{"compound": "substitutional Pd on the Si site 4.6 Å below the Si/Ti-terminated C54-TiSi2(131) surface", "system": "axis convention a < b < c", "method": "rev-vdW-DF2", "remark": "this method missed its lab check on pure metals", "substitution energy (Pd taken from solid Pd, Si returned to solid Si) [eV]": 1.13}